DFT (PBEsol) gives Al₃C₃Zr (space group P6₃/mmc) a rigidity modulus of 146 GPa and a modulus of elasticity of 350 GPa. r2SCAN meta-GGA predicts that Mg4NiPt (space group I422) has a net spin moment of 0.00 Bohr magnetons per atom. r2SCAN meta-GGA predicts that Ga₂InNi₃ (space group P6/mmm) has a density ρ of 8.06 g/cm³, an energy relative to competing phases of -2 meV/atom, a cohesive energy E_c of 4.00 eV/atom and a density of states at the Fermi level of 0.44 per eV per atom. r2SCAN meta-GGA gives the (21-30) surface plane of N₆Ta₄Ti (space group P6₃22) a WF of 4.04 eV. r2SCAN meta-GGA gives the (0001) surface plane of Au₄Pt (space group R-3m) a WF of 5.22 eV. r2SCAN meta-GGA predicts that Ga₂MgN₄Si (space group R-3) has a density ρ of 3.16 g/cm³ and a cohesive energy E_c of 4.61 eV/atom. r2SCAN meta-GGA predicts that AuTa (space group P4/nmm) (remark: the magnetic order is undecided) has a site magnetic moment (max.) of 0.28 μ_B, a saturation magnetic polarisation J_s of 0.00 T, an abs((N_↑ − N_↓)/(N_↑ + N_↓)) at E_F of 0.00 % and a magnetic energy difference ΔE = E_other − E_FM (lowest-energy other order) of -1 meV per magnetic atom. r2SCAN+rVV10 predicts that AgCuLi₄Sb₂ (space group P-4m2) has a formation energy of -0.47 eV/atom. r2SCAN meta-GGA predicts that Al₅SiZr₂ (space group C2/m) has a density ρ of 4.21 g/cm³, an energy relative to competing phases of 6 meV/atom, a cohesive energy E_c of 4.77 eV/atom and a density of states at the Fermi level of 0.19 per eV per atom. r2SCAN+rVV10 predicts that the (111) surface plane of Ba₂Se₃Zn (space group Pnma) has a γ_surf of 0.64 J m-2. r2SCAN+rVV10 predicts that Hf2ON2 (space group P1) has a rigidity modulus of 109 GPa and a modulus of elasticity of 282 GPa. r2SCAN meta-GGA predicts that Li3Pt2In3 (space group P-4m2) (wavelength: 633, thickness: 10) has a minimum plasma frequency over polarization directions of 6.01 eV, a principal plasma energy ratio ħω_p,mid/ħω_p,max of 1, a reflectance at 633 nm of 79 %, a −ε_1/ε_2 at 633 nm of 2.17, a L* of 81 and a red–green coordinate a* of 13.